* LaCo2P2 (space group #129): DFT (r2SCAN) bare intraband plasma frequency ħω_p 3.79 eV, unscreened plasma energy (minimum over polarisation directions) 2.08 eV, energy of the lowest plasmon mode 16.25 eV, solar absorptance of an opaque sample 50 %, light transmittance τv of a 10 nm layer 32 %, hyperbolic window width 0.00 eV
* TlPbPS4 (space group #62): DFT (r2SCAN) non-SOC r2SCAN band gap 2.30 eV
* Cu3AuS2 (space group #166): DFT (r2SCAN) magnitude of e²qQ/h at the S site 8.21 MHz, frequency of the uppermost S NQR line 4.11 MHz
* YRuPdSi2 (space group I-4m2): DFT (r2SCAN) modulus of rigidity (G) 91.1 GPa, modulus of elasticity in tension 229 GPa, transverse contraction ratio 0.26, density ρ 7.08 g/cm3, modulus of hydrostatic compression 158 GPa, universal elastic anisotropy (AU) 0.22